Computed values

ordered GaP0.2As0.4Sb0.4 (11-20) surface [R3m], thickness t = 4.1 Å; LAK (remark: doubtful: it includes the strain energy of another functional's geometry); surface energy: 0.43 J/m2
ordered Sn0.5Ge0.5N (0 1 0) surface [Ima2], thickness t = 11.7 Å; PBEsol (remark: doubtful: it includes the strain energy of another functional's geometry); surface energy: 1.16 J/m2